Relaxed structures from a DFT study of interstitial H near the interface of Al2SiO5 on GaN(0001)

They can include metastable forms and reference structures, such as a clean host or a free molecule. Learned potentials proposed many of the starting structures, and made any amorphous part.

A periodic cell (Al60Ga150H9N150O152Si30, charge -1), relaxed in HSE06:
551
Lattice="11.037 11.47 0 -11.92 11.47 0 0.5053 -0.5656 23.5528" pbc="T T T"
N -0.246 4.759 0.007
N 0.99 10.157 0.047
N -8.33 12.372 0.042
N 3.147 12.386 0.045
N 0.453 1.656 0.067
N 2.684 3.878 0.05
N -3.394 5.555 0.089
N -1.219 7.849 0.06
N -4.257 8.614 0.066
N 7.248 8.615 0.056
N -10.488 10.137 0.059
N -2.106 10.877 0.085
N 9.377 10.871 0.092
N 0.025 13.138 0.066
N 2.258 15.43 0.101
N -3.824 17.02 0.088
N -1.633 19.318 0.081
Ga -3.47 12.201 0.495
Ga 8.017 12.198 0.505
Ga -6.548 12.988 0.498
Ga 4.944 12.96 0.499
Ga -4.365 15.21 0.546
Ga 3.195 19.002 0.548
Ga -1.58 6.008 0.622
Ga -4.78 6.825 0.632
Ga 3.61 7.433 0.577
Ga 0.568 8.345 0.623
Ga -5.64 9.844 0.576
Ga 5.838 9.816 0.578
Ga 2.819 10.535 0.605
Ga -8.664 10.551 0.609
Ga -1.24 14.473 0.649
Ga 7.138 15.205 0.552
Ga -7.469 16.041 0.585
Ga 4.072 15.983 0.588
Ga 0.983 16.765 0.641
Ga -2.038 17.475 0.627
Ga -5.202 18.3 0.622
Ga -0.774 3.026 0.657
Ga 1.54 5.334 0.666
Ga -2.547 9.082 0.724
Ga -11.819 11.383 0.728
Ga -0.337 11.384 0.72
Ga -9.684 13.636 0.684
Ga 1.803 13.656 0.697
Ga 0.146 19.803 0.671
Ga -2.981 20.556 0.737
H 3.078 5.885 1.22
N -3.884 3.741 2.523
N -7.865 7.562 2.544
N -5.635 9.883 2.54
N 5.855 9.892 2.543
N -3.452 12.16 2.482
N 8.028 12.16 2.489
N -6.525 12.917 2.483
N 4.955 12.919 2.485
N -4.321 15.21 2.518
N -0.8 2.973 2.606
N -1.666 6.041 2.584
N -4.762 6.812 2.59
N 3.639 7.619 2.609
N 0.567 8.326 2.572
N -2.532 9.1 2.643
N -8.723 10.617 2.57
N 2.757 10.629 2.568
N -11.827 11.379 2.647
N -0.347 11.378 2.639
N -9.631 13.658 2.618
N 1.848 13.667 2.622
N -1.231 14.449 2.597
N -7.399 15.961 2.575
N 4.068 15.969 2.56
N 0.985 16.766 2.592
N -2.092 17.51 2.583
N -5.195 18.282 2.586
N 0.12 19.804 2.603
N 1.373 5.273 2.658
N -2.972 20.571 2.652
Ga -2.572 2.467 3.177
Ga 2.742 4.005 3.192
Ga -0.362 4.76 3.24
Ga -3.437 5.529 3.184
Ga -6.535 6.289 3.175
Ga 4.937 6.296 3.174
Ga 1.896 7.049 3.228
Ga -1.196 7.814 3.226
Ga -4.322 8.595 3.205
Ga 7.152 8.593 3.21
Ga -7.4 9.341 3.184
Ga 4.088 9.368 3.207
Ga -10.477 10.118 3.244
Ga 1.006 10.105 3.229
Ga -2.13 10.898 3.222
Ga 9.348 10.9 3.232
Ga -5.208 11.662 3.169
Ga 6.276 11.662 3.174
Ga -8.278 12.401 3.198
Ga 3.201 12.4 3.199
Ga -3.012 13.939 3.172
Ga -6.087 14.7 3.166
Ga 5.391 14.7 3.165
Ga 2.309 15.468 3.198
Ga -0.778 16.235 3.218
Ga -3.879 16.996 3.182
Ga 1.442 18.533 3.24
Ga -1.647 19.287 3.239
Ga 0.527 1.706 3.254
Ga 0.085 13.168 3.251
N -2.559 2.463 5.138
N -3.437 5.526 5.147
N -6.534 6.291 5.136
N 4.95 6.291 5.143
N -7.407 9.351 5.149
N -5.2 11.653 5.134
N 6.279 11.657 5.14
N -2.996 13.934 5.132
N -6.082 14.698 5.131
N 5.391 14.702 5.127
N -3.871 16.995 5.144
N 0.536 1.696 5.204
N 2.744 3.986 5.163
N -0.353 4.755 5.19
N 1.868 7.066 5.188
N -1.21 7.83 5.179
N -4.323 8.595 5.16
N 7.156 8.596 5.166
N 4.076 9.369 5.173
N -10.491 10.122 5.192
N 0.988 10.122 5.183
N -2.115 10.893 5.171
N 9.363 10.892 5.179
N -8.288 12.401 5.161
N 3.189 12.407 5.161
N 0.097 13.166 5.198
N 2.301 15.461 5.158
N -0.776 16.229 5.165
N 1.427 18.533 5.186
N -1.652 19.3 5.186
Ga 0.094 -0.088 5.831
Ga 2.311 2.211 5.81
Ga -0.797 2.975 5.795
Ga -3.882 3.738 5.767
Ga 4.51 4.51 5.768
Ga 1.428 5.271 5.784
Ga -1.667 6.041 5.781
Ga -4.773 6.801 5.766
Ga 6.707 6.801 5.768
Ga -7.836 7.569 5.797
Ga 3.644 7.573 5.789
Ga 0.558 8.341 5.824
Ga -2.552 9.1 5.789
Ga 8.923 9.101 5.797
Ga -5.649 9.868 5.786
Ga 5.833 9.872 5.799
Ga -8.723 10.621 5.819
Ga 2.752 10.625 5.824
Ga -0.346 11.378 5.824
Ga -3.438 12.161 5.79
Ga 8.039 12.162 5.797
Ga -6.528 12.926 5.778
Ga 4.95 12.927 5.78
Ga 1.869 13.681 5.81
Ga -1.234 14.447 5.785
Ga -4.322 15.207 5.765
Ga 4.069 15.981 5.771
Ga 0.99 16.742 5.795
Ga -2.104 17.506 5.776
Ga 0.114 19.813 5.829
N -0.786 2.974 7.747
N -3.88 3.734 7.723
N 4.502 4.512 7.726
N 1.433 5.275 7.74
N -1.653 6.043 7.726
N -4.778 6.799 7.72
N 6.705 6.799 7.722
N -7.835 7.564 7.743
N 3.645 7.566 7.742
N -2.551 9.096 7.746
N -5.655 9.871 7.742
N -3.425 12.159 7.742
N 8.053 12.159 7.749
N -6.54 12.932 7.728
N 4.939 12.934 7.731
N -1.225 14.448 7.737
N -4.319 15.204 7.721
N 4.06 15.983 7.726
N 0.993 16.746 7.743
N -2.09 17.509 7.721
N 0.086 -0.095 7.798
N 2.303 2.203 7.784
N 0.565 8.361 7.781
N 8.929 9.096 7.752
N 5.828 9.873 7.753
N -8.732 10.616 7.786
N 2.744 10.62 7.791
N -0.355 11.376 7.792
N 1.862 13.676 7.782
N 0.125 19.829 7.782
Ga -0.328 4.761 8.35
Ga -3.431 5.535 8.306
Ga -5.206 11.667 8.341
Ga 6.273 11.669 8.348
Ga -3.87 17.005 8.304
Ga 0.522 1.697 8.393
Ga -2.546 2.475 8.376
Ga 2.75 4.007 8.384
Ga -6.536 6.282 8.398
Ga 4.942 6.282 8.394
Ga 1.888 7.058 8.38
Ga -1.206 7.827 8.359
Ga -4.326 8.582 8.355
Ga 7.153 8.581 8.362
Ga -7.41 9.329 8.423
Ga 4.067 9.329 8.423
Ga -2.131 10.869 8.417
Ga 9.347 10.869 8.424
Ga -8.281 12.394 8.407
Ga 3.197 12.395 8.41
Ga 0.08 13.167 8.388
Ga -2.986 13.945 8.369
Ga -6.1 14.72 8.357
Ga 5.379 14.719 8.361
Ga 2.31 15.476 8.389
Ga -0.769 16.23 8.353
Ga 1.446 18.529 8.386
Ga -1.648 19.295 8.36
Ga -10.49 10.139 8.469
Ga 0.987 10.139 8.469
N -3.408 5.547 10.233
N -3.847 17.016 10.231
N -2.531 2.492 10.337
N -0.313 4.755 10.304
N 1.893 7.054 10.315
N -1.173 7.813 10.297
N -4.339 8.568 10.296
N 7.141 8.568 10.303
N -5.21 11.697 10.266
N 6.267 11.699 10.273
N -2.971 13.962 10.331
N -6.106 14.736 10.306
N 5.371 14.737 10.309
N -0.753 16.224 10.304
N 1.452 18.524 10.318
N -1.614 19.282 10.297
N 0.503 1.693 10.358
N 2.738 4.005 10.357
N -6.541 6.258 10.358
N 4.938 6.258 10.356
N -7.41 9.298 10.377
N 4.068 9.299 10.379
N -2.17 10.86 10.399
N 9.307 10.86 10.405
N -8.282 12.386 10.379
N 3.196 12.388 10.381
N 0.062 13.164 10.354
N 2.297 15.476 10.359
N -10.503 10.171 10.485
N 0.976 10.172 10.485
Ga -1.649 6.039 10.844
Ga -4.323 15.264 10.848
Ga -2.09 17.509 10.845
Ga 2.287 2.206 10.882
Ga -3.882 3.794 10.852
Ga -4.762 6.778 10.884
Ga 6.717 6.776 10.884
Ga 0.581 8.322 10.938
Ga -5.636 9.884 10.892
Ga 5.841 9.884 10.896
Ga -6.517 12.939 10.932
Ga 4.96 12.939 10.938
Ga 1.845 13.676 10.884
Ga 0.138 19.793 10.939
Ga -0.779 3.007 10.973
Ga 4.497 4.506 11.036
Ga 1.43 5.301 10.951
Ga -2.571 9.019 10.993
Ga 8.908 9.019 10.997
Ga -0.436 11.409 11.041
Ga 11.042 11.409 11.045
Ga -3.482 12.186 10.954
Ga 7.995 12.187 10.962
Ga -1.22 14.476 10.971
Ga 4.055 15.977 11.041
Ga 0.989 16.771 10.954
Ga -7.844 7.521 11.105
Ga 3.635 7.52 11.103
Ga -8.665 10.593 11.107
Ga 2.813 10.592 11.109
H -2.463 8.655 12.478
H -2.894 20.126 12.482
O -5.478 10.34 12.604
O 6.004 10.341 12.609
O 2.232 2.093 12.744
O -3.909 3.832 12.7
O -1.686 5.671 12.69
O -4.629 6.41 12.671
O 0.96 8.183 12.747
O 1.79 13.565 12.746
O -4.346 15.3 12.697
O -2.125 17.142 12.69
O -5.07 17.876 12.671
O 0.51 19.652 12.749
O -3.576 12.559 12.823
O 7.899 12.561 12.831
O -6.465 13.293 12.793
O 5.011 13.296 12.798
O -0.398 0.382 12.898
O -0.374 3.161 12.88
O 4.157 4.16 12.91
O 1.18 5.454 12.854
O 3.558 7.071 12.88
O -8.188 10.446 12.876
O 3.292 10.453 12.879
O -0.836 11.853 12.895
O -0.814 14.63 12.878
O 3.715 15.633 12.914
O 0.74 16.924 12.854
O 3.114 18.544 12.882
Al -4.809 13.735 13.409
Al 6.667 13.738 13.415
Al 0.614 1.78 13.511
Al -0.342 4.835 13.483
Al -3.283 5.433 13.496
Al 0.173 13.25 13.512
Al -0.783 16.303 13.482
Al -3.722 16.901 13.496
Al -8.056 13.711 13.598
Al 3.42 13.712 13.603
Al 2.152 6.647 13.783
Al 1.708 18.119 13.786
Al -2.418 11.66 13.875
Al 9.058 11.663 13.883
O -3.338 10.098 13.991
O 8.142 10.097 13.999
Si -5.022 10.078 14.087
Si 6.456 10.078 14.092
Si 0.554 8.813 14.177
Si 0.11 20.286 14.179
Al -5.115 7.043 14.274
Al 6.363 7.041 14.275
Si 4.279 4.763 14.439
O -10.142 10.195 14.442
O 1.341 10.191 14.447
Si -8.61 10.797 14.373
Si 2.87 10.799 14.377
Si 3.837 16.236 14.443
O -0.983 8.89 14.456
O -1.425 20.353 14.471
O -3.343 7.043 14.607
O -5.525 8.648 14.613
O 5.956 8.646 14.616
O -8.464 12.365 14.637
O 3.008 12.368 14.643
O -3.784 18.507 14.605
O 5.56 5.601 14.826
Al -2.639 8.642 14.835
Al 8.835 8.638 14.84
O 5.118 17.075 14.83
O -2.721 4.491 14.87
O -3.148 15.956 14.866
O 2.954 5.508 15.093
O 1.151 7.528 15.066
O -4.796 13.866 15.08
O 6.667 13.878 15.086
O -7.823 14.72 15.127
O 3.65 14.724 15.133
O 2.513 16.983 15.098
O 0.713 19.004 15.071
O 0.783 1.711 15.182
O -5.436 11.18 15.156
O 6.04 11.181 15.161
O 0.342 13.188 15.185
O -0.285 5.247 15.26
O -0.715 16.716 15.257
O -2.196 12.228 15.453
O 9.272 12.229 15.461
O -7.92 10.282 15.829
O 3.561 10.287 15.834
Si -1.712 4.755 16.024
Si -2.142 16.229 16.021
Al 0.109 6.749 16.434
O 8.617 9.243 16.406
O -2.854 9.264 16.395
Al -0.335 18.228 16.433
Al 1.082 0.832 16.573
Al -6.297 11.093 16.644
Al 0.642 12.305 16.573
Si -5.234 13.904 16.575
Si 6.237 13.908 16.583
Al 5.183 11.098 16.653
Al -8.274 13.87 16.741
Al 3.201 13.875 16.748
O -1.372 3.354 16.822
O -6.598 12.984 16.829
O 4.872 12.991 16.837
O -1.806 14.843 16.843
O -10.691 10.586 16.878
O 0.788 10.59 16.88
O -2.205 17.587 16.944
O 1.776 3.511 16.951
Al 2.788 5.041 16.968
O -1.775 6.1 16.963
Al -2.421 12.817 17.006
Al 9.054 12.842 17.008
O 1.335 14.983 16.962
Al 2.343 16.515 16.966
O -5.318 15.356 17.211
O 6.159 15.357 17.231
O -9.213 12.454 17.294
O 2.263 12.458 17.302
O 1.476 6.186 17.415
O -0.307 8.162 17.37
Al -8.81 10.639 17.38
Al 2.669 10.64 17.386
O 1.032 17.657 17.415
O -0.743 19.631 17.39
O -4.129 13.083 17.528
O 7.337 13.079 17.531
Al 0.234 3.239 17.673
O 4.011 3.875 17.745
O 3.897 6.586 17.691
O 6.73 6.776 17.71
Al -0.205 14.713 17.687
O 3.568 15.356 17.749
O 3.457 18.077 17.698
O -4.759 6.762 17.757
Si -3.326 9.702 17.818
Si 8.154 9.706 17.824
O -4.936 10.134 17.759
O 6.545 10.146 17.766
O -0.163 1.388 17.867
O -0.608 12.86 17.87
Si 0.408 9.423 17.959
Si -0.033 20.901 17.968
Al -3.036 6.718 18.247
O 2.037 9.05 18.179
O -9.441 9.056 18.189
O -7.256 10.799 18.2
O 4.222 10.805 18.208
O -2.545 11.191 18.227
O 8.936 11.19 18.226
Al -3.477 18.206 18.218
Si -6.153 6.894 18.533
Si 5.34 6.887 18.502
Al 2.43 7.32 18.456
Al 1.981 18.795 18.453
Al -6.353 15.541 18.593
Al 5.119 15.552 18.607
O -3.02 8.441 18.791
O 8.459 8.445 18.803
O -0.172 4.099 19.11
O -0.598 15.568 19.142
O 4.979 8.299 19.215
Al 5.445 10.042 19.214
Al -6.029 10.063 19.217
O -0.227 10.193 19.191
Al 10.313 11.626 19.249
O -0.661 21.677 19.199
O -2.639 5.298 19.288
O -6.501 8.307 19.265
Al -1.16 11.617 19.25
O -3.065 16.786 19.259
O -2.308 2.534 19.436
Al -4.376 13.192 19.392
Al 7.104 13.201 19.4
O 5.414 5.581 19.529
O -2.754 14.016 19.462
O -5.71 14.277 19.625
O 5.758 14.287 19.649
O 4.929 17.054 19.562
Si -1.696 4.077 19.665
Si -2.145 15.559 19.656
O -4.845 11.544 19.964
O 6.653 11.554 19.986
O 2.051 6.965 20.055
O 1.63 18.423 20.053
O -0.793 0.889 20.904
O -1.229 12.373 20.897
O -6.145 10.025 21.084
O 5.365 9.996 21.076
O 1.405 2.576 21.304
O -1.333 3.776 21.285
O 2.314 4.748 21.324
O -2.121 7.363 21.304
O 6.378 7.512 21.329
O -10.176 11.099 21.322
O 1.29 11.086 21.304
O -4.258 13.428 21.344
O 7.231 13.463 21.347
O 0.983 14.036 21.325
O -1.776 15.286 21.284
O 1.883 16.194 21.331
O -2.518 18.773 21.316
O 0.141 5.983 21.407
O -5.147 7.504 21.368
O -8.561 9.033 21.384
O 2.942 9.056 21.374
O -3.465 9.865 21.352
O 8.054 9.857 21.352
O -7.305 14.138 21.378
O 4.171 14.09 21.425
Al -2.033 2.131 21.547
Al -5.823 5.878 21.525
Al 5.72 5.88 21.507
Si 2.467 6.381 21.489
O 4.093 6.676 21.462
O 0.238 8.632 21.465
Si -4.746 10.812 21.486
Si 6.759 10.788 21.484
Al -2.484 13.616 21.531
Si -5.675 14.417 21.517
Si 5.802 14.409 21.523
O -5.175 15.944 21.465
O 6.241 15.954 21.512
O -0.132 17.504 21.496
Si 1.961 17.826 21.508
O 3.597 18.151 21.519
O -0.208 20.121 21.47
Al 0.468 4.255 21.635
Al -6.88 8.439 21.557
Al 4.614 8.431 21.596
Al 0.029 15.701 21.603
Al 7.944 8.143 21.712
Al -3.577 8.157 21.727
Al 0.831 1 21.765
Al 3.04 3.209 21.778
Si -0.631 7.306 21.849
Si -9.962 9.596 21.839
Si 1.521 9.581 21.826
Al 0.393 12.456 21.763
Al 2.613 14.676 21.81
Si -1.038 18.789 21.881
H -2.925 5.003 22.624
H -1.592 10.228 22.621
H 9.885 10.229 22.628
H -7.881 11.807 22.577
H 3.597 11.818 22.58
H -3.364 16.469 22.622
N 2.254 6.615 23.252
N -4.756 11.136 23.26
N 6.736 11.123 23.255
N -2.004 1.935 23.443
N -2.458 13.408 23.429
N -5.621 14.181 23.415
N 5.878 14.159 23.425
N 1.873 17.992 23.387
N -6.005 5.715 23.545
N 5.551 5.735 23.476
N -6.855 8.736 23.514
N 4.623 8.703 23.534
N -0.223 15.64 23.532
